Simulation summary

crystal & symmetry & system & functional & volume [Å³/atom] \\
\hline
HgCd$_{3}$S$_{2}$Se$_{2}$ & P3m1, #156 & -1% (0001) biaxial strain & Stillinger-Weber (force field) & 25.9 \\
GeSi5N8 & I-4 & -2% uniaxial strain along [110] & GFN1-xTB (tight binding) & 10.6 \\
ScVGaAs & Pmn2$_{1}$, #31 & - & GGA-PBEsol & 16.1 \\
Fe$_{3}$PtNi$_{3}$ & R3m, #160 & -1.2% (0001) biaxial strain & GGA-PBE & 12.1 \\
Al3InN4 & C2/m & - & SevenNet-l3i5 (machine-learned potential) & 9.7 \\
FeCo$_{3}$ & Cmmm, #65 & ε_[001] = +1.5%, uniaxial & BLYP & 11.7 \\
D022 niobium trialuminide & - & - & MS2 & 15.8 \\
ordered Ge$_{0.25}$Si$_{0.75}$ & R3m, #160 & - & GFN1-xTB (tight binding) & 22.5 \\